{"formula": "iridium (Ir)", "sg": "#225", "case": "(430) facet, unreconstructed (110) vicinal", "xc": "DFT (PBEsol)", "remark": "not checked against measurements", "workfunction [eV]": 5.02, "measured": "Ir (fcc, Fm-3m): work function 5.27 eV"}
{"formula": "product complex of the gas-phase ligand exchange Ir(acac)(cod) + SiH3N(CH3)2 → Ir(N(CH3)2)(cod) + SiH3OC(CH3)(CHC(CH3)(O))", "case": "singlet; acac: acetylacetonate, cod: 1,5-cyclooctadiene", "xc": "ωB97X-D3(BJ)", "entropy minus the summed entropies of the isolated reactants, all at 1 bar and 298 K [J/(mol K)]": -225.1, "additional inter-reactant Ir–Si bond distance [Å]": 2.38, "Mayer bond order for the additional inter-reactant Ir-Si bond": 0.48, "Ir–H bond length for the shorter additional bond between the two reactants [Å]": 1.79, "Ir–H Mayer bond order (shorter extra bond linking the reactants)": 0.40, "r(Ir-H) for the longer additional inter-reactant bond [Å]": 1.80}
{"formula": "solid Fe(C14H16) (C14H16 has SMILES CC(CCc1ccc[cH-]1)c1ccc[cH-]1)", "case": "molecular solid crystallizing in P21/c, primitive cell containing 4 formula units", "xc": "r2SCAN+rVV10//rev-vdW-DF2", "remark": "the same calculation in rev-vdW-DF2 missed its lab check on differences between like compounds", "electronic sublimation energy (no vibrational corrections) [kJ mol⁻¹]": 105.9, "molar sublimation enthalpy Δ_subH_m(298 K) [kJ mol⁻¹]": 100.2}
{"formula": "cubic Y2O3", "sg": "Ia-3", "case": "Ge on Y's site next to Ge on Y's site, in its lowest form at each charge", "xc": "HSE06 hybrid DFT", "remark": "its two charges lie on unlike sites or axes; not checked against measurements", "(0/+2) CTL above the VBM [eV]": 3.38, "shift per unit pressure of the (+2/0) defect level measured from the valence band edge, ET − EV [meV/GPa]": 46, "pressure coefficient of the (+2/0) transition level relative to the conduction band, as depth below the CBM [meV/GPa]": -17}
{"formula": "cluster of 4 Sb atoms on the bare RuO2(110) surface", "case": "most stable structure located, not reacted with the substrate", "xc": "r2SCAN+rVV10", "remark": "this method missed its lab check; the slab's magnetism may be an artefact", "Eb = [n E_adatom/slab − E_cluster/slab − (n − 1) E_slab]/n [eV]": 0.38, "detachment energy of one atom to an isolated adatom [eV]": 0.40, "cohesive energy per atom of the adsorbed cluster, including its bonding to the surface, vs. free atoms (positive = bound) [eV]": 3.28, "E_frag (2 + 2 atoms, fragments adsorbed) [eV]": 0.07}
{"formula": "dissociation of adsorbed HF into adsorbed F and H on Al-terminated Al3Ta(110) precovered with 17.2 F per nm²", "case": "surface cell area 1.4 nm²", "xc": "harmonic transition-state theory on rev-vdW-DF2", "remark": "this method missed its lab check on clean surfaces' barriers; the surface itself rearranges; the layer rearranges into a lower form than its reference; the layer has a lower arrangement that the search missed; counts from the reactant's rearranged layer; the top may be too high, as its layer is in a higher form than the reactant's; may include a further rebuilding of the surface; the layer is metastable", "log10(k1/s⁻¹), forward step, T = 200 °C": -0.3, "log10(k1/s⁻¹), forward step, T = 300 °C": 2.0, "log10(k1/s⁻¹), forward step, T = 400 °C": 3.7, "300 °C reverse rate constant per site at unit coverages, log10(k/s⁻¹)": -6.9}
{"formula": "GaN(10-10), with one F on each top Ga and one H on each top N", "case": "Cl atom (bonded to Ga of the surface; accepting an H bond from N) of reacted SiMe3Cl (split into C3H9FSi (with F from the slab, with no bond to the surface) and Cl (on Ga)), coverage 1.01 per nm²", "xc": "PBEsol ΔSCF on r2SCAN+rVV10 geometries", "remark": "not checked against measurements; other products may be lower", "Cl 2p3/2 binding energy shift relative to Cl bonded to Si in gas-phase trimethylchlorosilane [eV]": -0.35}
{"formula": "zinc-blende indium phosphide", "sg": "#216", "case": "phosphorus–phosphorus defect pair (P_In–P_In), charge +1, spin 1/2, about C1 symmetry, nucleus: P with 1 P at 2.23 Å and 3 In at 2.59 to 2.64 Å, 4.1 Å from the atom with the most spin", "xc": "HSE06 hybrid DFT", "remark": "this charge is never the stable one; the isotropic part lacks core polarization", "³¹P Fermi contact hyperfine constant [MHz]": 87.0, "axial hyperfine parameter b of phosphorus-31 (with A∥ = a + 2b) [MHz]": 20.1}
{"formula": "gaseous HfCl4(OMe2)", "case": "name: tetrachloro(dimethyl ether)hafnium", "xc": "G0W0@ωB97X-D3(BJ)//ωB97X-D3(BJ)", "remark": "not checked against measurements", "binding energy of the occupied level numbered 7 from the HOMO, degenerate sets counted once [eV]": 12.6, "binding energy of the occupied level numbered 8 from the HOMO, degenerate sets counted once [eV]": 12.8, "binding energy of the occupied level numbered 9 from the HOMO, degenerate sets counted once [eV]": 13.0, "binding energy of the occupied level numbered 10 from the HOMO, degenerate sets counted once [eV]": 13.6, "binding energy of the occupied level numbered 11 from the HOMO, degenerate sets counted once [eV]": 14.5, "binding energy of the occupied level numbered 12 from the HOMO, degenerate sets counted once [eV]": 14.9}
{"formula": "4H-SiC", "sg": "P63mc", "case": "Al on Si's site next to Al on Si's site, on the hexagonal site of Si and the hexagonal site of Si, net spin 1 μB at charge -1 and 0 μB at charge -2", "xc": "r2SCAN meta-GGA", "remark": "the pair isn't bound at some charges", "generalized coordinate change ΔQ, charge states -1/-2 [amu^½ Å]": 0.52, "largest shift in atomic position between the relaxed -1 and -2 charge states [Å]": 0.04}
{"formula": "F atom loss from gaseous WOF4(AsH3) to form WOF3(AsH3)", "xc": "CCSD(T)//ωB97X-D3(BJ)", "remark": "not checked against measurements; some of this molecule's thresholds have a large triples correction", "bond cleavage energy at 0 K [eV]": 5.12}
{"formula": "the third transition state in the aqueous cleavage of the Ge-O bond of Ge(OH)3-OSiH3 (a cluster model of SiGe's oxide) by acid hydrolysis with H3O⁺", "case": "6 further explicit waters, etchant at 1 mol/L, associative path; at this point: Ge-O breaks and 2 H transfers", "xc": "B3LYP-D4/C-PCM", "r(Ge–O_leaving) [Å]": 2.107, "absolute value of the imaginary frequency [1/cm]": 370}
{"formula": "amorphous form of Ga2O3", "case": "Ga atom (neighbours O at 1.89 and 1.92 Å; H at 1.58 Å; nearest metal Ga at 3.03 Å; 1.2 Å from the defect) with the most spin in its sphere at an O vacancy with one H 2.1 Å away (charge 0; as H on metal; the missing O was bonded to 2 Ga; the metals nearest to the vacant site are Ga at 1.2 Å, Ga at 2.2 Å, Ga at 3.2 Å, Ga at 3.5 Å and Ga at 3.5 Å)", "xc": "LAK on r2SCAN geometries", "remark": "a learned potential made the glass; this form is never the stable one in HSE06", "atomic s spin population ρs in the PAW sphere [electrons]": 0.081, "p-projected spin density integrated over the atomic PAW sphere [electrons]": 0.147, "d spin density integrated over the atom's PAW sphere [electrons]": 0.005}
{"formula": "amorphous HfO2 on an amorphous InGa3Zn2O8 substrate", "case": "Hf atom (bonded to 6 O at 2.01 to 2.31 Å and 2 F at 2.24 to 2.52 Å; bonded to the added F; 0.2 Å into the amorphous HfO2 from the interface) at an O vacancy with added 2 F (charge 0; 1.4 Å into the amorphous HfO2 from the interface) in a stack", "xc": "HSE06 hybrid DFT", "remark": "one small model of the interface; includes a wider rearrangement of the stack", "IAO-derived net atomic charge q(Hf) in the ground state [e]": 1.54}
{"formula": "amorphous gallium-zinc oxide (2:1 Ga:Zn)", "case": "Zn atom (bonded to 4 O; 3.74 Å from the defect) at an O vacancy holding two H (charge 0; as two H on metals; the missing O was bonded to 2 Ga and 2 Zn; nearest metals Zn at 1.7 Å, Ga at 2.0 Å, Ga at 2.2 Å, Zn at 2.4 Å and Zn at 3.5 Å)", "xc": "r2SCAN meta-GGA", "remark": "not checked against measurements; a learned potential made the glass; with the core hole its sign may differ", "Zn 1s binding energy shift without final-state effects, relative to the Zn average in the defect-free film [eV]": -0.22, "initial-state zinc 1s core-electron binding energy minus that of the same atom without the defect [eV]": 0.12}
{"formula": "clean Cu(111) surface", "case": "surface Cu atom (bonded to 9 Cu, and to N of the adsorbate; 0.2 Å above the adsorbate-free surface's top heavy atom; one of 2 alike) beside intact adsorbed Sn(NMe2)4, adsorbed at an areal density of 0.67/nm²", "xc": "RPBE ΔSCF on r2SCAN+rVV10 geometries", "remark": "its lab check passed, but had no case like this; partly dissociated, with a bond stretched by over 18%; at best metastable, as a reacted form is lower", "Cu 2p3/2 core-level binding energy (CLBE, Fermi-level reference, aligned to one measured peak) [eV]": 932.50, "Cu 2p3/2 core-level shift with respect to the substrate line [eV]": -0.31}
{"formula": "amorphous In-Ga-Zn-O (In:Ga:Zn = 1:4:1)", "case": "nearest metal to an H on metal at an O vacancy holding one H (charge +1)", "xc": "r2SCAN ΔSCF", "remark": "not checked against measurements; a learned potential made the glass", "intersite spread in the chemical shift of the Ga 2p photoelectron binding energy (1σ, restricted to the 21 sites where that atom is Ga) [eV]": 0.31}
{"formula": "the gas-phase silylation SiH2I2 + SiHCl3 → SiH2ISiCl3 + HI", "xc": "PW6B95-D3(BJ)//ωB97X-D3(BJ)", "remark": "not checked against measurements", "activation enthalpy at 298 K relative to the separated reactants on the singlet surface [kJ mol⁻¹]": 214.6}
{"formula": "aqueous reaction of OH⁻ and N(CH3)4⁺ with Si(NH2)(OH)2-NHSiH3 (a model cluster for Si3N4) that breaks the Si–N bond", "case": "3 additional explicit water molecules, 1 M preassociated etchant, associative pathway", "xc": "ωB97M-V/SMD//B3LYP-D4", "remark": "this method missed its lab check; probably overstates the barrier, as another protonated group would leave first; ωB97M-V's Si-N barriers are far below those from measured etch rates", "gas-phase electronic energy component of the Gibbs free energy of activation at 25 °C [kJ mol⁻¹]": 95.9, "continuum solvation contribution to the Gibbs energy of activation at 25 °C [kJ mol⁻¹]": -33.6, "zero-point energy contribution to the Gibbs free energy of activation at 25 °C [kJ mol⁻¹]": -4.9, "thermal enthalpy component of the free energy barrier at 25 °C [kJ mol⁻¹]": -6.7, "−TΔS contribution to ΔG‡ at 25 °C [kJ mol⁻¹]": 13.8}
{"formula": "amorphous In-Ga-Zn oxide (In:Ga:Zn = 5:1:6)", "case": "O atom (bonded to 3 In; 2.94 Å from the defect) at an O vacancy holding one H (charge +1; as H on metal; the missing O was bonded to 3 In and 1 Ga; nearest metals Ga at 1.7 Å, In at 2.4 Å, In at 2.4 Å, In at 2.8 Å and Zn at 3.5 Å)", "xc": "LAK on r2SCAN geometries", "remark": "such values missed their lab check; a learned potential made the glass", "¹⁷O C_Q [MHz]": 5.31}
{"formula": "diffusion of the interstitial N along the coincidence interface of C54 TiSi2(001) with Si-terminated 3C-SiC(111)", "case": "matched at 3:7 surface cells, rotated by 10.7°, SiC strained by 1.6% and 1%, with a the shortest axis and c the longest", "xc": "RPBE", "remark": "the same calculation in r2SCAN missed its lab check; an idealized interface", "migration barrier Em, [110] direction [eV]": 2.35, "activation energy for in-plane migration normal to [110] [eV]": 2.35, "lowest-direction migration energy relative to bulk [eV]": 1.53, "migration barrier in the easiest direction minus the bulk's, plus the segregation energy [eV]": -0.85}
{"formula": "Al3GaP4", "sg": "#215", "case": "interstitial tungsten atom (W_i), alloy with ordered site occupancies", "xc": "r2SCAN with HSE06 band edges", "remark": "a lower state may be missing; such peaks were too low in GaN", "peak emission energy Eem for hole capture at charge 0 (if radiative) [eV]": 1.10}
{"formula": "interstitial Cl in amorphous InGaZnO4 (cooled at 3 K/ps)", "xc": "HISS", "remark": "a learned potential made the glass; not checked against measurements; a lower hop is often missed; one hop doesn't show how mobile it is", "SD of the lowest hop barrier over sites, Cl hopping at charge -1 [eV]": 0.50}
{"formula": "amorphous ZrO2 network", "case": "reaction Zr-O + CH3OH → Zr-OCH3 + H-O of one molecule with one Zr-O bond, averaged over 3 representative bonds", "xc": "r2SCAN+rVV10", "remark": "this method missed its lab check on reaction energies; a learned potential made the glass; the search is unsure in glasses with a metal; many such bonds gave no path; at some sites the attacked bond doesn't fully break", "E(product) − E(empty glass) − E(free molecule) [eV]": 2.17}